First-principles data

α-Al$_{2}$O$_{3}$ (No. 167), fluorine-hafnium pair ($\mathrm{F_{O}}$–$\mathrm{Hf_{Al}}$), charge -1, spin 1/2, about C1 symmetry, nucleus: O with 4 Al at 1.87 to 2.01 Å, 3.32 Å from the atom with the most spin; HSE; principal ¹⁷O hyperfine value (smallest in size): -39.1 MHz; principal ¹⁷O hyperfine value (middle in size): -39.3 MHz; principal ¹⁷O hyperfine value (largest in size): -57.5 MHz; core-polarization part of the isotropic ¹⁷O hyperfine coupling: 4.24 MHz